Simulation summary

According to r2SCAN+rVV10, a Ru(0001) coating on 4H-structured SiC(101̄0) (remark: this method failed its lab check) has an interfacial cleavage energy of 3.58 J/m^2, a min(W_sep, 2γ_metal) of 3.58 J/m^2 and an equilibrium wetting angle θeq of 84 °.

According to r2SCAN+rVV10 with HSE06 band edges, a tetragonal Ga₂AsP(112) [zincblende (110)]/rhombohedral TlSbTe₂(101̄4) heterostructure has a barrier height for holes going from Ga₂AsP to TlSbTe₂ of -0.32 eV.

At the r2SCAN+rVV10 level, a RuAl(110) coating on CaZrO₃(001) shows a vertical distance across the interface of 2.25 Å.

According to r2SCAN meta-GGA, the YGa₆/β-Ga₂O₃(100) metal-semiconductor junction has a specific interface energy γi of -1.46 J/m^2.

At the r2SCAN+rVV10 level, cubic K₂Te(111) with an orthorhombic CsCuO(110) overlayer shows a work of separation (WoS) of 0.32 J/m^2, a shortest distance across the interface of 2.72 Å and a dipole-induced potential shift at the interface of -1.18 eV.

At the r2SCAN meta-GGA level, Si→S substitution at the NiSi(001)/Si(001) junction interface (1.12 x 10^14 cm^-2) (remark: a nearly equal site gives another shift; the contact is strongly strained; an idealized interface; this method failed its lab check) shows an energy with respect to the main interfacial site when replacing Si in the silicon interior of 2.12 eV, a substitutional impurity energy in the seventh atomic plane of silicon, referenced to the principal interface site of 1.95 eV, an E_rel (substitutional, Si atomic layer 3, main interface site = 0) of 0.37 eV, an energy change on moving the impurity from the main interface site to a substitutional site in the second atomic layer of Si of 0.00 eV, an E(Si site, 1st atomic layer of Si) − E(main interface site) of 0.01 eV and an energy change on moving the impurity from the main interface site to the Si site in the bulk of NiSi of 1.69 eV.

According to r2SCAN+rVV10, cubic Bi₁₂SiO₂₀(100) with a rhombohedral PtCoO₂(0001) overlayer (remark: this method failed a lab check: work of separation) has a work of separation (WoS) of 2.64 J/m^2.

At the r2SCAN with HSE06 band edges level, the Yb/SiGe(110) metal-semiconductor junction shows an n-type Schottky barrier of 0.69 eV and a p-type Schottky barrier of 0.35 eV.